At the PBEsol level, ordered Au₂As₀.₅P₂.₅ in Cm shows an energy relative to the composition-weighted average of Au₂P₃ and Au₂As₃ in their C2/m forms of -13.85 meV/atom.